Tl2BiInCl6 (space group R3) was studied in r2SCAN+rVV10, where its 6s orbital population per Tl atom (occupied states) equals 1.9, its VBM-referenced center of mass of the occupied Tl 6s partial DOS equals -4.18 eV, its 6p orbital population per Tl atom (occupied states) equals 0.7, its 6s orbital population per Bi atom (occupied states) equals 2.0, its VBM-referenced center of mass of the occupied Bi 6s partial DOS equals -10.13 eV and its 6p orbital population per Bi atom (occupied states) equals 1.8.

Within DFT-r2SCAN, Y2Zr4Ga3C3 (space group C2/c) is found to have a 2p orbital population per C atom (occupied states) of 3.3 and a normalized first moment of the occupied C 2p projected density of states about EF of -2.79 eV.

Within DFT-r2SCAN, Zr2TiGa2 (space group P4/mbm) is found to have a 4p orbital population per Ga atom (occupied states) of 2.5 and a normalized first moment of the occupied Ga 4p projected density of states about EF of -2.08 eV.

TlSnF7 (space group P21/c) was studied in DFT-r2SCAN, where its 5p orbital population per Sn atom (occupied states) equals 0.7, its VBM-referenced center of mass of the occupied Sn 5p partial DOS equals -2.80 eV, its 2p orbital population per F atom (occupied states) equals 5.6 and its VBM-referenced center of mass of the occupied F 2p partial DOS equals -1.26 eV.

KGeIO6 (space group P312, No. 149) was studied in DFT-r2SCAN, where its 3p orbital population per K atom (occupied states) equals 6.0, its VBM-referenced center of mass of the occupied K 3p partial DOS equals -9.93 eV, its 4s orbital population per Ge atom (occupied states) equals 0.6, its VBM-referenced center of mass of the occupied Ge 4s partial DOS equals -7.27 eV, its 4p orbital population per Ge atom (occupied states) equals 1.0 and its VBM-referenced center of mass of the occupied Ge 4p partial DOS equals -4.11 eV.

intermetallic ZrZn2Ga3 (space group Cmmm, No. 65) was studied in DFT-r2SCAN, where its 4p orbital population per Ga atom (occupied states) equals 2.5 and its normalized first moment of the occupied Ga 4p projected density of states about EF equals -3.93 eV.

intermetallic CaRhIn (space group P-62m, No. 189) was studied in DFT-r2SCAN, where its 4d orbital population per Rh atom (occupied states) equals 8.8, its normalized first moment of the occupied Rh 4d projected density of states about EF equals -1.83 eV, its 5s orbital population per In atom (occupied states) equals 1.3, its normalized first moment of the occupied In 5s projected density of states about EF equals -5.76 eV, its 5p orbital population per In atom (occupied states) equals 2.2 and its normalized first moment of the occupied In 5p projected density of states about EF equals -2.58 eV.

Within r2SCAN+rVV10, In12Bi3Sb (space group P4/mmm) is found to have a 5s orbital population per In atom (occupied states) of 1.4, a normalized first moment of the occupied In 5s projected density of states about EF of -4.36 eV, a 5p orbital population per In atom (occupied states) of 1.6, a 6s orbital population per Bi atom (occupied states) of 1.8, a normalized first moment of the occupied Bi 6s projected density of states about EF of -10.60 eV and a 6p orbital population per Bi atom (occupied states) of 3.0.

IrAuSn2 (space group P-3m1) was studied in DFT-r2SCAN, where its 5d orbital population per Ir atom (occupied states) equals 8.2, its normalized first moment of the occupied Ir 5d projected density of states about EF equals -2.84 eV, its 5d orbital population per Au atom (occupied states) equals 9.6, its normalized first moment of the occupied Au 5d projected density of states about EF equals -5.22 eV, its 5s orbital population per Sn atom (occupied states) equals 1.5 and its normalized first moment of the occupied Sn 5s projected density of states about EF equals -7.66 eV.

Within DFT-r2SCAN, RhPdAuSn (space group F-43m) is found to have a 4d orbital population per Rh atom (occupied states) of 8.6, a normalized first moment of the occupied Rh 4d projected density of states about EF of -2.21 eV, a 4d orbital population per Pd atom (occupied states) of 9.4, a normalized first moment of the occupied Pd 4d projected density of states about EF of -3.24 eV, a 5d orbital population per Au atom (occupied states) of 9.7 and a normalized first moment of the occupied Au 5d projected density of states about EF of -4.66 eV.

intermetallic YbMgTl2 (space group Fm-3m, No. 225) was studied in DFT-r2SCAN, where its 6p orbital population per Tl atom (occupied states) equals 2.2 and its normalized first moment of the occupied Tl 6p projected density of states about EF equals -2.35 eV.

MgSn2O5 (space group Cmcm) was studied in DFT-r2SCAN, where its 5s orbital population per Sn atom (occupied states) equals 0.6, its VBM-referenced center of mass of the occupied Sn 5s partial DOS equals -6.13 eV, its 5p orbital population per Sn atom (occupied states) equals 0.9, its VBM-referenced center of mass of the occupied Sn 5p partial DOS equals -3.43 eV, its 2p orbital population per O atom (occupied states) equals 5.1 and its VBM-referenced center of mass of the occupied O 2p partial DOS equals -2.01 eV.

SrAg2SiS4 (space group I222, No. 23) was studied in DFT-r2SCAN, where its 4d orbital population per Ag atom (occupied states) equals 9.8, its VBM-referenced center of mass of the occupied Ag 4d partial DOS equals -4.31 eV, its 3p orbital population per Si atom (occupied states) equals 2.2, its 3p orbital population per S atom (occupied states) equals 4.9 and its VBM-referenced center of mass of the occupied S 3p partial DOS equals -4.01 eV.

Within DFT-r2SCAN, intermetallic CaAg2 (space group P6/mmm, No. 191) is found to have a 4d orbital population per Ag atom (occupied states) of 9.9 and a normalized first moment of the occupied Ag 4d projected density of states about EF of -4.95 eV.

Within r2SCAN+rVV10, ordered SBr0.5Cl0.5 (space group P1, No. 1) is found to have a 3p orbital population per S atom (occupied states) of 3.9, a 4p orbital population per Br atom (occupied states) of 5.1, a VBM-referenced center of mass of the occupied Br 4p partial DOS of -1.79 eV, a 3p orbital population per Cl atom (occupied states) of 5.2 and a VBM-referenced center of mass of the occupied Cl 3p partial DOS of -2.63 eV.

CoPdTe4 (cobalt palladium telluride) (space group C2/m, No. 12) was studied in r2SCAN+rVV10, where its 5p orbital population per Te atom (occupied states) equals 4.1 and its normalized first moment of the occupied Te 5p projected density of states about EF equals -3.40 eV.

La4Cu2O (lanthanum copper oxide) (space group I4/mmm, No. 139) was studied in DFT-r2SCAN, where its 5d orbital population per La atom (occupied states) equals 2.2, its normalized first moment of the occupied La 5d projected density of states about EF equals -1.44 eV, its 4f orbital population per La atom (occupied states) equals 0.1, its normalized first moment of the occupied La 4f projected density of states about EF equals -2.03 eV, its 3d orbital population per Cu atom (occupied states) equals 9.6 and its normalized first moment of the occupied Cu 3d projected density of states about EF equals -3.11 eV.

ScMgGe (scandium magnesium germanide) (space group P-62m, No. 189) was studied in DFT-r2SCAN, where its 3d orbital population per Sc atom (occupied states) equals 2.0, its normalized first moment of the occupied Sc 3d projected density of states about EF equals -1.87 eV, its 4s orbital population per Ge atom (occupied states) equals 1.5, its normalized first moment of the occupied Ge 4s projected density of states about EF equals -9.17 eV, its 4p orbital population per Ge atom (occupied states) equals 3.9 and its normalized first moment of the occupied Ge 4p projected density of states about EF equals -2.94 eV.

BaLa3Mn4O10 (barium lanthanum manganese oxide) (space group Cc, No. 9) was studied in r2SCAN+U, where its 3d orbital population per Mn atom (occupied states) equals 5.1, its VBM-referenced center of mass of the occupied Mn 3d partial DOS equals -3.65 eV, its 2p orbital population per O atom (occupied states) equals 5.0 and its VBM-referenced center of mass of the occupied O 2p partial DOS equals -3.95 eV.

Ba2ZnSi2S7 (space group C2/c, No. 15) was studied in r2SCAN+rVV10, where its 5p orbital population per Ba atom (occupied states) equals 6.0, its VBM-referenced center of mass of the occupied Ba 5p partial DOS equals -11.79 eV, its 3d orbital population per Zn atom (occupied states) equals 10, its VBM-referenced center of mass of the occupied Zn 3d partial DOS equals -5.75 eV, its 3p orbital population per Si atom (occupied states) equals 2.2 and its 3p orbital population per S atom (occupied states) equals 5.0.

intermetallic La4PdCu3 (space group Pmm2, No. 25) was studied in DFT-r2SCAN, where its 3d orbital population per Cu atom (occupied states) equals 9.7 and its normalized first moment of the occupied Cu 3d projected density of states about EF equals -3.20 eV.

Within r2SCAN+U, Sr6MnIn(BO3)6 (space group P-1, No. 2) is found to have a 2p orbital population per B atom (occupied states) of 1.0, a VBM-referenced center of mass of the occupied B 2p partial DOS of -5.02 eV, a 2p orbital population per O atom (occupied states) of 5.1 and a VBM-referenced center of mass of the occupied O 2p partial DOS of -3.35 eV.

intermetallic CeAu4Cd2 (space group I4/mmm, No. 139) was studied in DFT-r2SCAN, where its 4d orbital population per Cd atom (occupied states) equals 10 and its normalized first moment of the occupied Cd 4d projected density of states about EF equals -9.35 eV.

Within DFT-r2SCAN, intermetallic Sc2RhGa (space group P4/mmm, No. 123) is found to have a 3d orbital population per Sc atom (occupied states) of 1.8, a normalized first moment of the occupied Sc 3d projected density of states about EF of -2.19 eV, a 4d orbital population per Rh atom (occupied states) of 8.4, a normalized first moment of the occupied Rh 4d projected density of states about EF of -2.67 eV, a 4s orbital population per Ga atom (occupied states) of 1.2 and a normalized first moment of the occupied Ga 4s projected density of states about EF of -6.81 eV.

Within DFT-r2SCAN, CsHgPO4 (space group Pnma, No. 62) is found to have a 5p orbital population per Cs atom (occupied states) of 6.0, a VBM-referenced center of mass of the occupied Cs 5p partial DOS of -6.19 eV, a 5d orbital population per Hg atom (occupied states) of 9.8, a VBM-referenced center of mass of the occupied Hg 5d partial DOS of -5.08 eV, a 3p orbital population per P atom (occupied states) of 1.1 and a VBM-referenced center of mass of the occupied P 3p partial DOS of -4.67 eV.

Within DFT-r2SCAN, intermetallic Pd8Cu2Sn (space group C2/m, No. 12) is found to have a 5p orbital population per Sn atom (occupied states) of 2.4 and a normalized first moment of the occupied Sn 5p projected density of states about EF of -4.23 eV.

ordered Hf0.75Zr0.25Pt3 (space group P4/mmm, No. 123) was studied in DFT-r2SCAN, where its 5d orbital population per Hf atom (occupied states) equals 2.9, its normalized first moment of the occupied Hf 5d projected density of states about EF equals -4.77 eV, its 4d orbital population per Zr atom (occupied states) equals 2.9, its normalized first moment of the occupied Zr 4d projected density of states about EF equals -4.65 eV, its 5d orbital population per Pt atom (occupied states) equals 8.9 and its normalized first moment of the occupied Pt 5d projected density of states about EF equals -4.47 eV.

Within r2SCAN+U+rVV10, Rb2CuMnI6 (rubidium copper manganese iodide) (space group Cm, No. 8) is found to have a 5p orbital population per I atom (occupied states) of 5.5 and a normalized first moment of the occupied I 5p projected density of states about EF of -1.95 eV.

intermetallic Ba3Pd4Al2 (space group C2/m, No. 12) was studied in DFT-r2SCAN, where its 5p orbital population per Ba atom (occupied states) equals 6.0, its normalized first moment of the occupied Ba 5p projected density of states about EF equals -14.00 eV, its 4d orbital population per Pd atom (occupied states) equals 9.5, its normalized first moment of the occupied Pd 4d projected density of states about EF equals -3.10 eV, its 3p orbital population per Al atom (occupied states) equals 2.4 and its normalized first moment of the occupied Al 3p projected density of states about EF equals -2.46 eV.

CsV2P5O16 (space group Pc, No. 7) was studied in r2SCAN+U, where its 5p orbital population per Cs atom (occupied states) equals 6.0, its VBM-referenced center of mass of the occupied Cs 5p partial DOS equals -7.26 eV, its 3d orbital population per V atom (occupied states) equals 3.0, its VBM-referenced center of mass of the occupied V 3d partial DOS equals -2.27 eV, its 3p orbital population per P atom (occupied states) equals 1.1 and its VBM-referenced center of mass of the occupied P 3p partial DOS equals -7.15 eV.

Within DFT-r2SCAN, intermetallic EuZn11 (space group I4_1/amd, No. 141) is found to have a 5d orbital population per Eu atom (occupied states) of 2.9, a normalized first moment of the occupied Eu 5d projected density of states about EF of -2.79 eV, a 4f orbital population per Eu atom (occupied states) of 6.8, a normalized first moment of the occupied Eu 4f projected density of states about EF of -0.38 eV, a 3d orbital population per Zn atom (occupied states) of 10 and a normalized first moment of the occupied Zn 3d projected density of states about EF of -7.86 eV.

RbFe(SeO3)(SeO4) (space group R-3m, No. 166) was studied in r2SCAN+U, where its 4p orbital population per Rb atom (occupied states) equals 6.0, its VBM-referenced center of mass of the occupied Rb 4p partial DOS equals -7.95 eV, its 3d orbital population per Fe atom (occupied states) equals 5.6, its VBM-referenced center of mass of the occupied Fe 3d partial DOS equals -5.60 eV, its 4p orbital population per Se atom (occupied states) equals 1.7 and its VBM-referenced center of mass of the occupied Se 4p partial DOS equals -4.85 eV.